DFT results

At the hybrid DFT (HSE06) level, a C atom occupying an O lattice site in hexagonal lanthana (substitutional site 1a, first coordination shell 6 × La and 6 × O, average site-to-neighbour distance 2.94 Å) (remark: r2SCAN misplaces the host's 4f levels; the host's gap may be too narrow) shows a transition level above valence band (+4/+2) of 2.60 eV, a transition level below conduction band (+4/+2) of 2.67 eV, a transition level above valence band (-1/-2) of 3.62 eV and a transition level below conduction band (-1/-2) of 1.65 eV.

According to r2SCAN+rVV10 + spin-orbit coupling, Bi adatom on a freestanding 2H-MoS₂ monolayer (remark: such values missed their lab check) has a transition level above valence band (0/-1) of 2.23 eV, a transition level below conduction band (0/-1) of -0.50 eV and a transition level relative to the vacuum level (0/-1) of -3.90 eV.

According to hybrid DFT (HSE06), Gd on Ga's site in α-Ga2O3 [R-3c] (remark: a charge may not be stable; the host's gap may be too narrow; 4f levels left out) has a transition level above valence band (+1/0) of 0.49 eV and a transition level below conduction band (+1/0) of 4.14 eV.

At the hybrid DFT (HSE06) level, Be on C's site in 4H-SiC [P63mc] (on the quasi-cubic site of C, net spin 0 μB at charge +2 and 1 μB at charge +1, in a metastable form at charge +1) (remark: it has rearranged away from the named sites; one charge is never the lowest (negative U)) shows a transition level above valence band (+2/+1) of 1.46 eV and a transition level below conduction band (+2/+1) of 1.69 eV.

According to DD-RSH-CAM + a hydrogenic model with r2SCAN's band mass, a Hf atom occupying a Bi lattice site in monoclinic BiSbTe₃ [P2/m] (alloy with ordered site occupancies) (remark: an unsure finite-size correction; spin-orbit coupling matters here, and is left out; less sure for a partly filled d or f shell; this method missed its lab check) has a transition level above valence band (+1/0) of 0.46 eV and a transition level below conduction band (+1/0) of 0.00 eV.

According to r2SCAN with HSE06 band edges + a hydrogenic model with r2SCAN's band mass, a S atom occupying an As lattice site in CuAu-I GaAlAs₂ (alloy with ordered site occupancies) (remark: this method missed its lab check) has a transition level above valence band (+1/0) of 1.83 eV and a transition level below conduction band (+1/0) of 0.02 eV.

At the DFT (r2SCAN) level, Ag on Hf's site in monoclinic HfO2 [P21/c] (net spin 1 μB at charge -2 and 0 μB at charge -3) (remark: this method missed its lab check) shows a transition level above valence band (-2/-3) of 2.37 eV and a transition level below conduction band (-2/-3) of 2.21 eV.

Measurements on Ge (Fd-3m) find a defect level above the valence band of 0.035 eV (for Ag, donor, +/0, substitutional, DLTS). According to hybrid DFT (HSE06), Ag on Ge's site in diamond-cubic Ge [Fd-3m] (net spin 0 μB at charge +1 and 1 μB at charge 0) (remark: the spin is unsure) has a transition level above valence band (+1/0) of 0.07 eV and a transition level below conduction band (+1/0) of 0.72 eV.

At the DFT (r2SCAN) level, Ge on Zr's site in monoclinic ZrO2 [P21/c] (net spin 1 μB at charge -1 and 0 μB at charge -2) (remark: one charge is never the lowest (negative U); this method missed its lab check) shows a transition level above valence band (-1/-2) of 2.83 eV and a transition level below conduction band (-1/-2) of 1.32 eV.

At the hybrid DFT (HSE06) level, a vacancy of Ga in zinc-blende GaAs [F-43m] (in its lowest form at each charge) shows a transition level above valence band (-2/-3) of 0.71 eV, a pressure coefficient of the transition level's height above the valence band (-2/-3) of -3 meV/GPa and a pressure coefficient of the transition level's depth below the conduction band (-2/-3) of 120 meV/GPa.

At the G0W0 from r2SCAN + r2SCAN+rVV10 relaxation energies level, a Re atom occupying a Mo lattice site in 2H-molybdenum diselenide (remark: spin-orbit coupling matters here, and is left out; less sure for a partly filled d or f shell; not converged with the cell's size; not checked against measurements) shows a transition level above valence band (+1/0) of 0.96 eV.

According to dielectric-dependent range-separated hybrid r2SCAN, the intralayer interstitial C_i in unsupported monolayer InSe (remark: the defect holds the carrier little better than the perfect sheet does; such values missed their lab check) has a transition level above valence band (+2/+1) of -0.21 eV, a transition level below conduction band (+2/+1) of 3.39 eV and a transition level relative to the vacuum level (+2/+1) of -7.15 eV.

At the rev-vdW-DF2 level, (OH)_N in free-standing monolayer h-BN (remark: one charge is never the lowest in HSE06 (negative U); such values missed their lab check) shows a transition level above valence band (+2/+1) of -1.17 eV, a transition level relative to the vacuum level (+2/+1) of -7.15 eV, a transition level above valence band (+1/0) of -0.54 eV and a transition level relative to the vacuum level (+1/0) of -6.51 eV.

According to DD-RSH-CAM, Y on a lattice site in silicon (remark: not converged with the cell's size; a charge may not be stable; this method missed its lab check) has a transition level above valence band (+1/0) of 0.36 eV, a transition level below conduction band (+1/0) of 0.73 eV, a transition level above valence band (0/-1) of 0.52 eV and a transition level below conduction band (0/-1) of 0.56 eV.

According to hybrid DFT (HSE06), a Na atom occupying a Mg lattice site adjacent to a Mg vacancy in magnesium oxide (ground-state configuration in each charge state) (remark: not checked against measurements) has a transition level above valence band (0/-1) of 0.66 eV, a pressure coefficient of the transition level's height above the valence band (0/-1) of 3 meV/GPa and a pressure coefficient of the transition level's depth below the conduction band (0/-1) of 61 meV/GPa.

According to G0W0 from r2SCAN + r2SCAN relaxation energies, an Au atom occupying a Zr lattice site in orthorhombic HZO [Cmmm] (remark: spin-orbit coupling matters here, and is left out; less sure for a partly filled d or f shell; a charge may not be stable; the host's gap may be too narrow; not converged with the cell's size; not checked against measurements) has a transition level above valence band (+1/0) of 1.83 eV and a transition level above valence band (0/-1) of 1.75 eV.

At the DFT (r2SCAN) level, a Co atom occupying a Si lattice site in zinc-blende SiGe [F4̄3m] (ordered alloy, total magnetic moment 1 μB for q = 0 and 2 μB for q = -1) (remark: may be a broken-symmetry spin state; this method missed its lab check) shows a transition level above valence band (0/-1) of 0.30 eV and a transition level below conduction band (0/-1) of 0.47 eV.

At the hybrid DFT (HSE06) level, Co at an interstitial site in α-aluminum oxide (net spin moment: 3 μB for charge +2, 2 μB for charge +1) shows a transition level above valence band (+2/+1) of 3.58 eV and a transition level below conduction band (+2/+1) of 4.53 eV.

According to DD-RSH-CAM, Cu at an interstitial site in 2H-tungsten diselenide (remark: a lower state may be missing; a less sure level; may be too deep; less sure for a partly filled d or f shell; this method missed its lab check) has a transition level above valence band (+1/0) of 1.30 eV and a transition level below conduction band (+1/0) of 0.21 eV.

According to rev-vdW-DF2, 2V_Se (adjacent, same sublayer) in free-standing monolayer 1T-PtSe₂ (remark: such values missed their lab check) has a transition level above valence band (+1/0) of 0.12 eV, a transition level below conduction band (+1/0) of 1.19 eV, a transition level relative to the vacuum level (+1/0) of -5.75 eV, a transition level above valence band (0/-1) of 1.34 eV, a transition level below conduction band (0/-1) of -0.04 eV and a transition level relative to the vacuum level (0/-1) of -4.52 eV.

According to PBEsol on r2SCAN geometries, an extra Zn atom in phosphosilicate glass with one P to eight Si (mean over cells' lowest sites) (remark: not checked against measurements; the glass is a bond-switching model) has a transition level above valence band (+2/0) of 2.15 eV.

According to r2SCAN+rVV10, a single O atom adsorbed on free-standing puckered SnSe monolayer (remark: the same atoms are lower as another defect; one charge is never the lowest in HSE06 (negative U); an unsure charge correction; such values missed their lab check) has a transition level above valence band (-1/-2) of 0.55 eV, a transition level below conduction band (-1/-2) of 0.83 eV and a transition level relative to the vacuum level (-1/-2) of -4.10 eV.

According to HISS, an O vacancy adjacent to H at an interstitial site in zinc oxide (total spin moment of 1 μB in the +2 charge state and 0 μB in the +1 charge state, with a metastable structure in the +1 charge state) (remark: one charge is never the lowest (negative U); the pair isn't bound at some charges; this method missed its lab check) has a transition level above valence band (+2/+1) of 1.49 eV and a transition level below conduction band (+2/+1) of 1.98 eV.

According to r2SCAN with HSE06 band edges, a Zr atom occupying a B lattice site in monoclinic Al₇BN₈ [Cm] (alloy with ordered site occupancies) (remark: less sure for a partly filled d or f shell; a charge may not be stable; the carriers may be the host's own; the host's gap may be too narrow; this method missed its lab check) has a transition level above valence band (0/-1) of 5.04 eV and a transition level below conduction band (0/-1) of 0.05 eV.